{"compound": "CuHgO2", "space_group": "C2/m, monoclinic", "system": "temperature: 300, grain: 50", "method": "Boltzmann equation in PET-OMat, on a structure that the potential relaxed and DFT didn't", "mean LTC at 300 K (phonon Boltzmann equation, machine-learned force field) [W m⁻¹ K⁻¹]": 9.63, "largest eigenvalue of the κl tensor at 300 K (MLIP + BTE) [W m⁻¹ K⁻¹]": 16.88, "lowest directional lattice thermal conductivity at 300 K from the Boltzmann transport equation with a machine-learning interatomic potential [W m⁻¹ K⁻¹]": 1.62, "highest-to-lowest directional ratio of lattice thermal conductivity κl at 300 K obtained by solving the BTE with a machine learning potential (MLP)": 10.40, "direction-averaged LTC in the isotopically pure limit at 300 K (MLP-based phonon BTE) [W m⁻¹ K⁻¹]": 9.71, "average phonon linewidth-to-frequency ratio at 300 K from the Boltzmann transport equation with a machine-learned interatomic potential [%]": 2.32}
{"compound": "SrIr2O4", "space_group": "Pnma, orthorhombic", "method": "a learned potential, Reuss's bound at 300 K, on a structure that the potential relaxed and DFT didn't", "bulk modulus in the Reuss approximation at 300 K computed with a machine-learned force field [GPa]": 197.0}
{"compound": "TiTaO4(100)", "space_group": "Cmmm, orthorhombic", "method": "r2SCAN meta-GGA", "WF [eV]": 4.1}
{"compound": "LaTiO2N", "space_group": "I212121", "system": "(130) surface, another cut", "method": "r2SCAN meta-GGA", "surface energy per unit area [J/m^2]": 1.3}
{"compound": "Li6Zn2In4Ga8Se12S5", "space_group": "P-3m1, trigonal", "method": "r2SCAN+rVV10", "formation enthalpy [eV/atom]": -0.9}
{"compound": "MgGeP2", "space_group": "P-4m2", "system": "(210) surface", "method": "r2SCAN meta-GGA", "surface energy per unit area [J/m^2]": 0.7}
{"compound": "ZnInF3", "space_group": "P6_3/mmc, hexagonal", "method": "r2SCAN meta-GGA", "volume per atom [Å3/atom]": 14}
{"compound": "VO2(B)", "method": "r2SCAN meta-GGA", "modulus of rigidity (G) [GPa]": 65, "Young's modulus (Y) [GPa]": 173}
{"compound": "Co2Ni5Pd", "space_group": "P4/mmm, tetragonal", "method": "r2SCAN meta-GGA", "formation enthalpy [eV/atom]": 0.0}
{"compound": "Co3Ir(10-10)", "space_group": "P6_3/mmc, hexagonal", "method": "r2SCAN meta-GGA", "surface energy per unit area [J/m^2]": 2.2}
{"compound": "Y2Si7O2", "space_group": "R-3m, rhombohedral", "method": "HSE06 hybrid DFT", "calculated band-gap energy [eV]": 1.2}
{"compound": "HgBeTe2", "space_group": "I-42d", "method": "r2SCAN+rVV10", "magnetic moment per atom [μB/atom]": 0.0}